Simulation summary

Calculations on an O atom (bonded to 1 In and 3 Zn at 1.94 to 2.21 Å) in amorphous indium-zinc oxide (1:5 In:Zn) (sample 1, generated by quenching, no defect introduced) with HSE06 on r2SCAN geometries (remark: such values missed their lab check; a learned potential made the glass) yield a ¹⁷O QCC (C_Q) of -2.32 MHz.
With DFT (r2SCAN), we obtain for an O atom (bonded to 2 Ga and 1 Zn at 1.84 to 2.02 Å) in amorphous Ga-Zn oxide (Ga:Zn = 1:1) (defect-free, quenched sample 1) (remark: such values missed their lab check; a learned potential made the glass) a ¹⁷O QCC (C_Q) of 4.64 MHz and a quadrupolar asymmetry parameter ηQ of 0.43.
Calculations on an O atom (bonded to 1 Ga and 2 Zn; 3.26 Å from the defect) at an O vacancy (charge +2; the missing O was bonded to 1 Ga and 2 Zn; nearest metals Zn at 1.9 Å, Ga at 2.1 Å, Zn at 2.6 Å, Zn at 2.8 Å and Zn at 3.3 Å) in InGaZnO4 with an amorphous structure with DFT (r2SCAN) (remark: such values missed their lab check; a learned potential made the glass) yield a ¹⁷O QCC (C_Q) of 4.64 MHz and a quadrupolar asymmetry parameter ηQ of 0.20.
Calculations on an O atom (bonded to 3 In at 2.11 to 2.19 Å) in amorphous indium-gallium oxide (3:1 In:Ga) (sample 3, generated by quenching, no defect introduced) with r2SCAN with semicore states (remark: such values missed their lab check; a learned potential made the glass) yield a ¹⁷O QCC (C_Q) of 4.51 MHz.
Calculations on an O atom (bonded to 1 In and 2 Ga; 2.46 Å from the defect) at an O vacancy (charge +2; the missing O was bonded to 1 Ga and 2 Zn; nearest metals Zn at 2.0 Å, Ga at 2.1 Å, Zn at 2.3 Å, In at 3.5 Å and Ga at 3.6 Å) in amorphous InGaZnO_x (In/Ga/Zn molar ratio 4/2/3) with LAK on r2SCAN geometries (remark: such values missed their lab check; a learned potential made the glass) yield a ¹⁷O QCC (C_Q) of 5.13 MHz.
Calculations on an O atom (bonded to 2 In, 1 Ga and 1 Zn; 3.17 Å from the defect) at an O vacancy holding two H (charge +2; as one H on metal and a hydroxyl; the missing O was bonded to 2 In and 2 Zn; nearest metals In at 2.0 Å, Zn at 2.5 Å, In at 2.8 Å, Zn at 3.1 Å and Zn at 3.5 Å) in amorphous InGaZnO_x (In/Ga/Zn molar ratio 1/1/2) with DFT (r2SCAN) (remark: such values missed their lab check; a learned potential made the glass) yield a ¹⁷O QCC (C_Q) of 3.97 MHz and a quadrupolar asymmetry parameter ηQ of 0.10.
With LAK on r2SCAN geometries, we obtain for an O atom (bonded to 4 In; 3.28 Å from the defect) at an O vacancy holding one H (charge +1; as H on metal; the missing O was bonded to 4 In; nearest metals In at 1.8 Å, In at 2.6 Å, In at 2.6 Å, In at 3.6 Å and In at 3.6 Å) in In2O3 with an amorphous structure (remark: such values missed their lab check; a learned potential made the glass; includes a lasting rearrangement of the glass) a ¹⁷O QCC (C_Q) of -1.64 MHz.
Calculations on an O atom (bonded to 2 In and 1 Zn at 1.91 to 2.10 Å) in amorphous In-Zn oxide (In:Zn = 5:1) (defect-free, quenched sample 1) with DFT (r2SCAN) (remark: such values missed their lab check; a learned potential made the glass) yield a ¹⁷O QCC (C_Q) of 4.05 MHz and a quadrupolar asymmetry parameter ηQ of 0.19.